Computed values

Crystal & Symmetry & Functional & Remark & B/G & Longitudinal speed of sound [km s⁻¹] & Transverse speed of sound [km s⁻¹] & Debye velocity [km s⁻¹] & θ$_D$ [K] & Minimum lattice thermal conductivity [W/mK] \\
\hline
Mg1 Pt2 & I4$_1$/amd & r2SCAN meta-GGA & metallic, and in good metals electrons carry most of the heat & 2.41 & 4.32 & 2.23 & 2.50 & 299 & 0.79 \\
CaMg4Si2 & P42/mnm & r2SCAN meta-GGA & metallic, and in good metals electrons carry most of the heat & 1.49 & 6.86 & 4.09 & 4.52 & 484 & 1.1 \\
Ir1 Nb1 O6 Sr2 & P2$_1$/m & r2SCAN meta-GGA & - & 2.78 & 6.15 & 3.03 & 3.40 & 435 & 1.3 \\
Ba3 Mg2 Sr4 & C2/m & r2SCAN meta-GGA & - & 1.64 & 2.75 & 1.59 & 1.77 & 142 & 0.24 \\
Co2 Hf3 Pd1 & P4/mmm & r2SCAN meta-GGA & metallic, and in good metals electrons carry most of the heat & 2.47 & 4.31 & 2.21 & 2.48 & 289 & 0.75 \\
Al1 Ca6 Ga5 & Cmmm & r2SCAN meta-GGA & metallic, and in good metals electrons carry most of the heat & 1.53 & 4.74 & 2.80 & 3.10 & 318 & 0.68 \\
As2 O8 Pb3 & P2$_1$/c & r2SCAN meta-GGA & - & 1.92 & 3.31 & 1.83 & 2.04 & 245 & 0.63 \\
Ba4 Cu1 Ir1 Zn2 & P-6m2 & r2SCAN+rVV10 & metallic, and in good metals electrons carry most of the heat & 3.34 & 2.28 & 1.05 & 1.19 & 107 & 0.22 \\
Cl1 Co1 O3 Sr2 & P2$_1$/m & r2SCAN+U & - & 1.94 & 4.98 & 2.75 & 3.07 & 364 & 0.93 \\
Fe2NbTe3 & P21/m & r2SCAN+rVV10 & metallic, and in good metals electrons carry most of the heat & 1.52 & 2.92 & 1.73 & 1.91 & 197 & 0.42 \\
Ir1 La1 Zn2 & Cmcm & r2SCAN meta-GGA & metallic, and in good metals electrons carry most of the heat & 3.59 & 3.32 & 1.50 & 1.69 & 186 & 0.48 \\
Cs3VBr6 & R-3c & r2SCAN+U+rVV10 & - & 2.20 & 2.18 & 1.16 & 1.29 & 112 & 0.21 \\
Fe1 Ni2 & I4/mmm & r2SCAN meta-GGA & metallic, and in good metals electrons carry most of the heat & 2.28 & 6.08 & 3.20 & 3.58 & 480 & 1.4 \\
Al3 C3 Cr4 Zr2 & C2/c & r2SCAN meta-GGA & metallic, and in good metals electrons carry most of the heat & 1.15 & 7.66 & 4.86 & 5.35 & 681 & 1.8 \\
Ti6ZnAl & P4/mmm & r2SCAN meta-GGA & metallic, and in good metals electrons carry most of the heat & 1.70 & 6.34 & 3.64 & 4.05 & 474 & 1.2 \\
Sr3Pt7Al2 & R-3m & r2SCAN meta-GGA & metallic, and in good metals electrons carry most of the heat & 2.25 & 4.06 & 2.15 & 2.40 & 267 & 0.65 \\
Hf1 Mo1 Si1 & Pnma & r2SCAN meta-GGA & metallic, and in good metals electrons carry most of the heat & 1.74 & 5.85 & 3.34 & 3.71 & 434 & 1.1 \\
Hf1 Ni1 P1 Ta1 & P2$_1$/m & r2SCAN meta-GGA & metallic, and in good metals electrons carry most of the heat & 1.84 & 5.41 & 3.04 & 3.38 & 407 & 1.0 \\
Bi1 F6 Fe1 & R-3 & r2SCAN+U & - & 0.83 & 2.76 & 1.88 & 2.05 & 246 & 0.59 \\
As2 Ti1 V1 & P-3m1 & r2SCAN meta-GGA & metallic, and in good metals electrons carry most of the heat & 1.62 & 5.71 & 3.32 & 3.68 & 424 & 1.0 \\
Cu1 Mn1 O2 & C2/m & r2SCAN+U & - & 2.83 & 5.92 & 2.90 & 3.26 & 429 & 1.3 \\
Cs2 Pb1 S4 Th1 & P2/m & r2SCAN+rVV10 & - & 1.88 & 3.58 & 2.00 & 2.22 & 209 & 0.42 \\
O6 W1 Yb2 & P2/c & r2SCAN meta-GGA & - & 2.08 & 5.38 & 2.91 & 3.25 & 423 & 1.2 \\
Bi2MnCrO6 & P1 & r2SCAN+U & - & 1.86 & 4.89 & 2.74 & 3.04 & 393 & 1.1 \\